Simulation summary

BaHf2O6Sr (Fm-3m) by DFT-PBE (remark: without LO-TO splitting) → highest Γ-point phonon frequency 819 cm-1
Al3GaIn2N6 (Cm), ε_biax = -2.25% in the (001) plane, all other strains zero by HSE06@PBE → calculated direct band gap 3.102 eV
Y2Sc3N5 (C2/m) by PET-OMAD-S (machine-learned potential) → Voigt–Reuss–Hill shear modulus 137.5 GPa, VRH-averaged elastic modulus E 327.7 GPa
gamma-titanium aluminide, -1% uniaxial deformation along [100] by DFT-PBE (remark: without LO-TO splitting) → highest Γ-point phonon frequency 297 cm-1